[HSE06@PBE] rhombohedral ordered ZnS0.5Te0.5 (No. 160), (11-20) facet, 6.1-Å-thick slab: ionization potential (IP) = 6.10 eV
[r2SCAN+D3(BJ)] triclinic InClBr2 (No. 1), 2D slab, 1L: ionization potential (IP) = 7.80 eV
[DFT-PBEsol] trigonal MgPbSnS3 (No. 156), (11-20) facet, 7.9-Å-thick slab: ionization potential (IP) = 4.72 eV
[hybrid DFT (HSE06)] orthorhombic CsK2CdF5 (No. 71), (0 1 0) facet, 9.6-Å-thick slab: ionization potential (IP) = 7.76 eV
[DFT (r2SCAN)] BeSnSb2, (110) slab, approximately 11 Å thick, indexed in the ordered unit cell, with P on the outermost Sb sites: ionization potential (IP) = 4.91 eV
[r2SCAN+rVV10] monoclinic V2CdCl6 (No. 12), 2D slab, 2-layer-thick film (remark: not the ground state): ionization potential (IP) = 5.36 eV
[DFT (r2SCAN)] Mg3S2Se (Immm), (010) surface, 10.6 Å film: ionization potential (IP) = 5.36 eV
[hybrid DFT (HSE06)] orthorhombic InCrS3 (No. 36), 2D slab, 2-layer-thick film: ionization potential (IP) = 6.70 eV
[DFT (LDA)] tetragonal Ag2CdSiS4 (No. 121), (1 0 0) facet, 11.0-Å-thick slab: ionization potential (IP) = 6.22 eV
[TASK] RbCaCl3 (P4/mbm), (101) surface, 6.5 Å film: ionization potential (IP) = 6.29 eV
[DFT-PBEsol] orthorhombic Cs2LiSb (No. 63), (0 1 0) facet, 17.5-Å-thick slab: ionization potential (IP) = 2.41 eV
[HSE12+SOC] BaCa3Ge2 (Pmc21), (110) surface, 13.0 Å film: ionization potential (IP) = 2.59 eV
[HSE06+D3(BJ)] monoclinic WMo2Se4Te2 (No. 8), 2D slab, 1L (remark: doubtful): ionization potential (IP) = 5.77 eV
[hybrid DFT (HSE06)] SrGeF6 (Fm-3m), (110) surface, 8.9 Å film: ionization potential (IP) = 9.35 eV
[hybrid DFT (HSE06)] BiSeBr, neutral Se vacancy in a sheet, 36-atom cell (remark: doubtful): ionization potential (IP) = 6.18 eV
[HISS] Sn3S5Se, Bi dopant on a S site (site 2 of 2) in a sheet, 1/20 substitution (remark: doubtful): ionization potential (IP) = 6.14 eV
[DFT (LDA)] rhombohedral ordered Cd0.25Hg0.75S0.5Te0.5 (No. 160), (11-20) facet, 8.7-Å-thick slab: ionization potential (IP) = 5.43 eV
[TASK] trigonal MgZn2P2 (No. 164), (11-20) facet, 3.9-Å-thick slab: ionization potential (IP) = 5.14 eV
[DFT-PBEsol] orthorhombic KSnBr3 (No. 63), (1 0 0) facet, 8.6-Å-thick slab: ionization potential (IP) = 4.99 eV
[DFT-PBEsol] Ca2VO4 (Pbam), (010) surface, 4.6 Å film: ionization potential (IP) = 2.21 eV
[DFT (LDA)] trigonal Li6NCl3 (No. 164), (11-20) facet, 5.4-Å-thick slab: ionization potential (IP) = 3.58 eV
[HISS] MoSSe (R3m), sheet, 2 layers (remark: doubtful): ionization potential (IP) = 5.30 eV
[WC] orthorhombic ScSbTe3 (No. 62), (0 1 0) facet, 4.2-Å-thick slab: ionization potential (IP) = 5.31 eV
[PBEsol+D3] orthorhombic BaSiO3, (0 0 1) facet, 18.7-Å-thick slab: ionization potential (IP) = 4.63 eV
[HSE06+D3] triclinic ReTe2 (No. 2), 2D slab, 2-layer-thick film: ionization potential (IP) = 4.88 eV
[rVV10] orthorhombic ordered ScOCl0.5Br0.5 (No. 25), 2D slab, 1L (remark: doubtful): ionization potential (IP) = 7.44 eV
[DFT (LDA)] rocksalt AgBr, (1 1 0) facet, 14.0-Å-thick slab: ionization potential (IP) = 5.76 eV [observed: AgBr (Fm-3m): ionisation energy 6 eV (photoemission threshold)]
[HLE17] BiNbO4 (Cmc21), (110) surface, 11.3 Å film: ionization potential (IP) = 8.01 eV
[EV93] monoclinic InAl5As6 (No. 5), (1 0 0) facet, 18.3-Å-thick slab: ionization potential (IP) = 5.02 eV
[DFT (r2SCAN)] rhombohedral Pb2CGe (No. 160), (11-20) facet, 8.1-Å-thick slab (remark: doubtful: the cells may differ in a second way, such as a distortion that only some of them made, so their differences needn't come from the stated change): ionization potential (IP) = 3.89 eV
[hybrid DFT (HSE06)] tetragonal Li2SnF6 (No. 136), (0 0 1) facet, 18.4-Å-thick slab: ionization potential (IP) = 10.36 eV
[DFT-PBEsol] NaAlSe2 (I-42d), (110) surface, 9.4 Å film (remark: doubtful: this method may have relaxed the cell to another structure than the given one): ionization potential (IP) = 5.47 eV